First-principles data

| compound | space group | theory | remark | result |
|---|---|---|---|---|
| Pt3Pb2Te2 | Pmmn | r²SCAN+rVV10 | - | G-modulus 20 GPa; elastic modulus 52 GPa |
| monoclinic nickel(II) pyrovanadate (Ni2V2O7) | P2_1/c, No. 14 | HSE06 | - | ω_max(Γ) in HSE06 without LO-TO splitting 1014 cm^-1; HSE06 Raman efficiency of the most intense line above 50 cm⁻¹ 650.9 10⁻⁹ per cm and steradian; total Raman dS/dΩ (HSE06, non-LO modes with ω > 50 cm⁻¹) 1643.1 10⁻⁹ per cm and steradian; area of the most intense Raman band as a percentage of the total spectral area (HSE06) 40 %; dominant Raman peak frequency from the HSE06 hybrid functional 916 cm^-1 |
| orthorhombic Ta3Mo | Immm, No. 71 | isotropic Eliashberg theory in r²SCAN | - | superconducting critical temperature Tc (isotropic Migdal–Eliashberg, r2SCAN) 1.9 K |
| ε-silver vanadium oxide | C2/m, No. 12 | r2SCAN | - | G-modulus 34 GPa; elastic modulus 91 GPa |
| hexagonal Hf9W4As | P6_3/mmc, No. 194 | r²SCAN, from the optical spectrum | - | plasma frequency of the conduction electrons 1.90 eV |
| orthorhombic Mn4Fe3Al(010) surface | Fmmm, No. 69 | r2SCAN | - | surface energy 2.04 J m-2 |
| La4Ni3O10 | I4/mmm | r2SCAN | the magnetic order is undecided | highest magnetic moment on any atom 1.27 Bohr magnetons; μ0M 0.05 T; magnitude of the spin polarisation of the Fermi-level density of states 24 %; energy gain of the FM state over the most stable alternative spin configuration -6 meV per magnetic atom |
| Li3MoO4 | P-1 | r2SCAN | - | high-frequency dielectric constant ε∞ (r2SCAN) 4.79 |
| rhombohedral magnesium zirconium trioxide (MgZrO3) | R-3, No. 148 | first-order quasi-harmonic phonons in HSE06 (with r²SCAN's k-mesh correction) | - | mean linear thermal expansivity αV/3 at 300 K from HSE06 8.6 ppm/K; HSE06 average coefficient of linear thermal expansion between 300 and 1000 K 10.2 ppm/K; average Grüneisen parameter at 300 K (HSE06) 1.40; HSE06-calculated thermal pressure slope αV·KT at 300 K 3.83 MPa/K; fraction of the positive contribution to thermal expansion canceled by modes with negative Grüneisen parameters at 300 K (HSE06) 0.00 %; lattice thermal expansion coefficient (1/a)(da/dT) at 300 K using HSE06 7.4 ppm/K |
| tetragonal HgIn2GeAs4 | I-42m, No. 121 | Boltzmann equation in r²SCAN+rVV10 | - | ratio of coherence conductivity κc to total lattice thermal conductivity κL at 300 K (BTE with the r2SCAN functional) 1.95 %; average phonon linewidth-to-frequency ratio at 300 K from the Boltzmann transport equation with r2SCAN 1.43 % |
| hexagonal Ra2CrNbO6 | P6_3/mmc, No. 194 | Boltzmann equation in r²SCAN+U | - | relative contribution of phonon coherences to the lattice thermal conductivity at 300 K (BTE, r2SCAN+U) 10.87 %; r2SCAN+U BTE mode-averaged phonon linewidth normalized by frequency at 300 K 1.82 % |
| orthorhombic Cd2ZnS3 | Imm2, No. 44 | r2SCAN | - | phonon thermal conductivity κph in the direction where it is highest, from the Boltzmann equation with r2SCAN at 300 K 10.99 W/mK |